[r2SCAN shifted to the HSE06 gap] GaIr2Ta2Sb [I-42d]: refractive index at 589 nm (across c) = 4.74, refractive index at 589 nm (along c) = 4.82
[HSE06 hybrid DFT] Mn3(AsO4)2 [P21/c]: computed least direct gap = 3.46 eV
[r2SCAN meta-GGA] Ca2Ir2In3Ga [Cm]: reflectance (450 nm) = 47 %, reflectance (550 nm) = 50 %, reflectance (633 nm) = 52 %, reflectance (650 nm) = 53 %
[r2SCAN+U] V2CrRb3O8 [P-3m1]: electron density of states mass = 5.2 m_e, effective density of conduction states at 300 K = 3e+20 per cm³, distance to the next conduction band of its spin = 0.00 eV, hole mass = 4.1 m_e, hole density of states mass = 8.6 m_e, effective density of valence states at 300 K = 6.4e+20 per cm³
[r2SCAN meta-GGA] CoSc2As2 [P63/mmc]: electrons per atom (filled shells, As 4p) = 4.1, band centre from the Fermi level (filled shells, As 4p) = -3.57 eV
[r2SCAN + SOC] ordered K0.2Na0.8F [C2/m]: valence spin splitting = 0.00 meV, valence spin splitting coefficient α = 0.00 eV Å, conduction spin splitting = 0.00 meV, conduction spin splitting coefficient α = 0.00 eV Å
[r2SCAN meta-GGA] Ta2Sr3O8 [R-3m]: hole mass (in the ab plane) = 2.7 m_e, hole mass (along c) = 4.5 m_e
[r2SCAN meta-GGA] Ga5Rh3Mg2 [C2/c]: plasma frequency = 3.38 eV, rms Fermi velocity = 4.34 ×10⁵ m/s, resistivity times mean free path = 20.5 ×10⁻¹⁶ Ω m², lowest plasma frequency = 2.42 eV, highest plasma frequency = 4.25 eV, resistivity times mean free path along best axis = 14.4 ×10⁻¹⁶ Ω m²
[r2SCAN+rVV10] La8SiBi5 [I-4]: states at Fermi level with spin-orbit coupling = 0.79 per eV per atom
[r2SCAN meta-GGA] NH6AsO4 [I-42d]: r2SCAN gap without the coupling = 4.92 eV
[r2SCAN+rVV10] Ca2SnAs2 [P4/mbm]: interband ε2 (3 eV) = 15, interband ε2 (5 eV) = 6.8
[r2SCAN meta-GGA] SnIn2Ag8 [C2/m]: states at the Fermi level = 0.26 per eV per atom
[r2SCAN meta-GGA] SnTaTi [I4/mmm]: elastic constant (C11) = 152 GPa, elastic constant (C12) = 151 GPa, elastic constant (C13) = 83.7 GPa, elastic constant (C33) = 261 GPa, elastic constant (C44) = 24.6 GPa, elastic constant (C66) = 125 GPa
[r2SCAN+rVV10] K3Sc3NpS8 [R-3m]: energy of formation = -1.99 eV/atom
[HSE06 hybrid DFT] Ga2SiS [I-42d]: computed band gap = 2.12 eV
[r2SCAN meta-GGA] Co3Fe [I4/mmm]: states at the Fermi level = 0.58 per eV per atom